When perovskite CaTiO₃ with 2 K for Ca and 1 O vacancy per 8 formula units (lowest-energy ordering sampled, stress-free Pm structure) is calculated with r2SCAN+rVV10 (remark: not checked against measurements), the maximum displacement of oxygen atoms from their ideal sites is 0.47 Å. We ran r2SCAN+rVV10 on a (110) superlattice of perovskite BaTiO3 and BaZrO3 (1 and 1 cation planes in turn, stress-free, space group P4mm) (remark: not checked against measurements) and found that its maximum displacement of oxygen atoms from their ideal sites is 0.07 Å. We ran r2SCAN+rVV10 on perovskite SrZrO3 with 1 Nb for Zr and 1 N for O in 8 formula units (lowest arrangement found, stress-free, space group P1) (remark: not checked against measurements) and found that its maximum displacement of oxygen atoms from their ideal sites is 0.49 Å and its maximum displacement of nitrogen atoms from their ideal sites is 0.35 Å. We ran r2SCAN+rVV10 on SrTiO₃ perovskite with 2 Na on Sr sites and 1 oxygen vacancy per 8 f.u. (most stable configuration found, fully relaxed cell, P1 symmetry) (remark: not checked against measurements; its symmetry isn't settled) and found that its maximum displacement of oxygen atoms from their ideal sites is 0.37 Å. We ran r2SCAN+rVV10 on perovskite SrZrO3 with 2 Gd for Sr and 1 Sr vacancy in 8 formula units (lowest arrangement found, stress-free, space group Pm) (remark: not checked against measurements) and found that its maximum displacement of oxygen atoms from their ideal sites is 0.67 Å.